DFT results

Task: estimate the optB88-vdW result for N substituting for S in HfZrGe2S8 (space group P422) (12.5% N).
Answer: electronic DOS in a window of about ±0.4 eV centered on the Fermi energy 0.258 states/eV per atom

Task: estimate the SevenNet-l3i5 (machine-learned potential) result for TaZrHf2Si8 (space group C222, orthorhombic).
Answer: B0 141 GPa

Task: estimate the HSE06@PBE result for a (001) slab of ZrO2 (about 14 Å thick, with Se for the outermost O).
Answer: calculated Eg^dir 3.009 eV

Q: What does GGA-PBEsol give for a sulfur-for-oxygen substitution in cubic perovskite TiSrO3 (1 in 24)?
A: The avg. dopant–NN distance (2 neighbors) is 2.215 Å and the relative change in volume per atom is 3.403 %.

Measurements on undoped PbTe (rock-salt, Fm-3m) find a band gap of 0.3 eV.
Q: What does HSEsol give for As substituting for Te in rock-salt PbTe (space group Fm-3m) (1 in 16)?
A: The calculated widest gap in the density of states around EF is 0.972 eV and the calculated E_LUMO − E_HOMO is 0.000 eV.

Q: What does GGA-PBEsol give for alpha-PbF2 (010) (5.8 Å film)?
A: The mean nearest-neighbor separation is 2.374 Å, the film thickness (nucleus to nucleus) is 3.930 Å and the min. internuclear distance is 2.302 Å.

Task: estimate the r²SCAN+rVV10 result for zircon-type VLuO4 (110) (space group I4_1/amd, tetragonal) (10.0 Å film).
Answer: ionization potential 7.93 eV

Task: estimate the RPBE result for a mercury-for-gold substitution in L12 Cu3Au (1 in 8) (remark: doubtful: it includes the strain energy of another functional's geometry).
Answer: ΔE_sub 0.27 eV

Q: What does PBE+D3(BJ) give for Ga2ZnS4 (101) (space group I-42m, tetragonal) (9.3 Å film)?
A: The ionization potential is 6.08 eV.

Task: estimate the r2SCAN meta-GGA result for CdCoIrSi (110) (space group P4mm, tetragonal) (8.0 Å film).
Answer: total magnetic moment per atom 0.24 μB/atom

Task: estimate the SCAN result for a neutral missing oxygen atom (site 4 of 4) in Mg4GeSiO8 (space group P3m1, trigonal) (28-atom cell).
Answer: calculated widest gap in the density of states around EF 3.282 eV and calculated E_LUMO − E_HOMO 3.282 eV

Q: What does DFT-LDA give for a freestanding sheet of ordered MoS0.5Se1.5 (space group Pmn2_1, orthorhombic) (1 layer) (remark: doubtful)?
A: The CBM depth below vacuum is 4.38 eV.

Q: What does PET-MAD-S 1.6+D3(BJ) (machine-learned potential) give for Ga2AlBN4 (space group Amm2, orthorhombic) (remark: doubtful: the cell is unstable against strain in DFT)?
A: The Voigt–Reuss–Hill shear modulus is 64.98 GPa, the isotropic Young's modulus in the Voigt–Reuss–Hill (VRH) scheme is 177.8 GPa, the Hill-averaged Poisson ratio is 0.368, the empirically estimated Vickers hardness is 9.812 GPa, the isotropic aggregate VP is 7.841 km/s and the isotropic aggregate VS is 3.586 km/s.

Task: estimate the rSCAN result for a freestanding sheet of ordered In0.5Ga0.5Se (space group P6_3mc, hexagonal) (2 layers).
Answer: calculated Eg^dir 1.499 eV

Q: What does PBE+D3(BJ) give for CsCl-type MgAu (110) (9.2 Å film)?
A: The electronic DOS in a window of about ±0.2 eV centered on the Fermi energy is 0.342 states/eV per atom.

Q: What does GGA-PBEsol give for GeSi2C3 (space group Cm)?
A: The lattice parameter a is 20.49 Å, the unit cell dimension b is 2.576 Å and the c is 6.038 Å.